First-principles data

Calculations on (1-ethyl-1,4-cyclohexadiene)(ethylbenzene)ruthenium adsorbed on Ru(0001) (clean surface) (1.01 nm² cell) with r²SCAN+rVV10 (remark: crowded by its periodic images; the adsorbed molecule has a nearly broken bond) yield a minimum distance between ruthenium atoms of the molecule and surface ruthenium atoms of 2.38 Å, a d_min(C_molecule–Ru_surface) of 2.14 Å, a maximum Ru-C bond elongation upon adsorption of 91 % and a net molecular charge in the adsorbed state (Bader partitioning) of -0.54 e.